Calculated properties

amorphous SiO$_{2}$ with 4.1×10¹⁴ OH/cm², AlCl3 adsorbed on a full inhibitor layer of (dimethylamino)trimethylsilane (bound by SiMe3(NMe2) + H* → SiC3H9* + C2H7N; 2.8 per nm²), less one molecule per cell,, slab cell with a surface area of 1.45 nm² / transition-state theory on r2SCAN+rVV10 (remark: not checked against measurements; one patch of a glass that a learned potential made; the slab has a lower form; with estimated vibrations) / Arrhenius activation energy of molecular desorption at 250 °C 1.52 eV / log10 of the desorption prefactor of the molecularly adsorbed species in s⁻¹ at 250 °C 18.1 / log10 of the first-order rate constant for molecular desorption in s⁻¹ at 150 °C 0.0 / log10 of the first-order rate constant for molecular desorption in s⁻¹ at 250 °C 3.5 / log10 of the first-order rate constant for molecular desorption in s⁻¹ at 350 °C 5.8
clean tungsten (110) surface, tetrakis(dimethylamido)hafnium adsorbed on a full inhibitor layer of chlorotrimethylsilane (bound by SiMe3Cl → SiC3H9* + Cl*; 2.0 per nm²), slab cell with a surface area of 1.48 nm² / transition-state theory on optB88-vdW//r2SCAN+rVV10 (remark: not checked against measurements; the inhibitors move aside, over an unknown barrier; with estimated vibrations) / Arrhenius activation energy of molecular desorption at 250 °C 1.02 eV / log10 of the first-order rate constant for molecular desorption in s⁻¹ at 150 °C 6.9 / log10 of the first-order rate constant for molecular desorption in s⁻¹ at 250 °C 9.2 / log10 of the first-order rate constant for molecular desorption in s⁻¹ at 350 °C 10.8
amorphous Si3N4 with 4.3 NH2 and 4.3 NH per nm², tricarbonyl(trimethylenemethane)ruthenium adsorbed on a full inhibitor layer of butyltrihydroxysilane (bound by Si(nBu)(OH)3 + NH2* → SiC4H11O3* + NH3; 3.4 per nm²), less one molecule per cell,, 1.16 nm² cell / transition-state theory on r2SCAN+rVV10 (remark: not checked against measurements; one patch of a glass that a learned potential made; the reference layer relaxed to a lower form; the slab has a lower form; with estimated vibrations) / Arrhenius activation energy of molecular desorption at 250 °C 0.62 eV / log10 of the desorption prefactor of the molecularly adsorbed species in s⁻¹ at 250 °C 17.6 / log10 of the first-order rate constant for molecular desorption in s⁻¹ at 150 °C 10.2 / log10 of the first-order rate constant for molecular desorption in s⁻¹ at 250 °C 11.6 / log10 of the first-order rate constant for molecular desorption in s⁻¹ at 350 °C 12.6
clean ruthenium (0001) surface, tricarbonyl(2,3-dimethylbutadiene)ruthenium adsorbed on a full inhibitor layer of acetylacetone (enol) (bound by Hacac → C5H7O2* + ½ H2; 2.5 per nm²), slab cell with a surface area of 1.57 nm² / transition-state theory on optB88-vdW//r2SCAN+rVV10 (remark: not checked against measurements; it binds more strongly between the inhibitors; rates may be too high at low temperature; with estimated vibrations) / Arrhenius activation energy of molecular desorption at 250 °C 0.83 eV / log10 of the first-order rate constant for molecular desorption in s⁻¹ at 150 °C 8.6 / log10 of the first-order rate constant for molecular desorption in s⁻¹ at 250 °C 10.5 / log10 of the first-order rate constant for molecular desorption in s⁻¹ at 350 °C 11.7
amorphous Al$_{2}$O$_{3}$ with 7.2×10¹⁴ OH/cm², Mo(CO)6 adsorbed on a full inhibitor layer of butylphosphonic acid (bound by BuPO3H2 + OH* → PC4H10O3* + H2O; 5.4 per nm²), slab cell with a surface area of 1.11 nm² / transition-state theory on ωB97M-V//r2SCAN+rVV10 (remark: not checked against measurements; one patch of a glass that a learned potential made; the reference layer relaxed to a lower form; the slab has a lower form; with estimated vibrations) / Arrhenius activation energy of molecular desorption at 250 °C 0.40 eV / log10 of the first-order rate constant for molecular desorption in s⁻¹ at 150 °C 11.6 / log10 of the first-order rate constant for molecular desorption in s⁻¹ at 250 °C 12.5
bare TiN(100), bis(cyclopentadienyl)ruthenium adsorbed on a full inhibitor layer of butanal (bound by butanal → C4H7O* + ½ H2; 5.6 per nm²), 1.78 nm² cell / transition-state theory on optB88-vdW//r2SCAN+rVV10 (remark: not checked against measurements; with estimated vibrations) / Arrhenius activation energy of molecular desorption at 250 °C 0.66 eV / log10 of the first-order rate constant for molecular desorption in s⁻¹ at 150 °C 8.4 / log10 of the first-order rate constant for molecular desorption in s⁻¹ at 250 °C 9.9 / log10 of the first-order rate constant for molecular desorption in s⁻¹ at 350 °C 10.9